Calculated properties

r2SCAN+rVV10 predicts that the reaction O-Ge(OMe)3* + Se(SiMe3)2 → O-Ge(OMe)2(Se(SiMe3))* + SiMe3(OMe) (ligand swap with a co-reactant; following O-H* + Ge(OMe)4 → O-Ge(OMe)3* + MeOH; the grafted Ge is bonded to one O of the surface) on hydroxylated α-cristobalite SiO2(101) (single silanols, 4.9 OH/nm²) (1.63 nm² cell) (remark: not checked against measurements) has an adsorption energy prior to reaction (negative values indicate binding) of -0.66 eV, an energy of reaction ΔE_r (reactants and products both separated) of -0.97 eV, a ΔE from infinitely separated reactants to infinitely separated products for the best of the sites tested of -1.05 eV, a reaction energy from isolated reactants to adsorbed products (before desorption) of -1.48 eV and a desorption energy of the gas-phase product of 0.51 eV.